Computed values

| Compound | Symmetry | Functional | Result | observed |
|---|---|---|---|---|
| Fe2O3 | R-3m, #166 | r²SCAN+U | ρ_calc 4.84 g/cc | Fe2O3 (hematite, R-3c): density 5.2 g/cm³ (298 K) |
| MoVF6 | Fm-3m, #225 | DFT-r2SCAN | ρ_calc 3.45 g/cc; energy relative to competing phases 32 meV per atom; cohesive energy Ec 4.86 eV per atom | - |
| inverse spinel TiFe2O4 | Imma, #74 | r²SCAN+rVV10 | ρ_calc 4.94 g/cc; cohesive energy Ec 5.93 eV per atom | TiFe2O4 (ulvöspinel, Fd-3m): density 4.771 g/cm³ (calculated from X-ray cell) |
| Al2SrS4 | Cccm, #66 | DFT-PBE | ρ_calc 2.66 g/cc; energy relative to competing phases 7 meV per atom; cohesive energy Ec 4.43 eV per atom | - |
| Zn2Lu2Cs3Cl13 | C2, #5 | r²SCAN+rVV10 | ρ_calc 3.91 g/cc; energy relative to competing phases 15 meV per atom; cohesive energy Ec 3.83 eV per atom | - |
| Fe9Si3O16 | Pm, #6 | r²SCAN+U | ρ_calc 4.90 g/cc; energy relative to competing phases 24 meV per atom | - |
| Ta4C2N | R-3m, #166 | DFT-r2SCAN | ρ_calc 14.80 g/cc; energy relative to competing phases 79 meV per atom; cohesive energy Ec 8.22 eV per atom; density of states at the Fermi level 0.29 per eV per atom | - |
| Be3LaAs3 | P63/mmc, #194 | r²SCAN+rVV10 | ρ_calc 4.95 g/cc; energy relative to competing phases 108 meV per atom; cohesive energy Ec 4.16 eV per atom; density of states at the Fermi level 0.04 per eV per atom | - |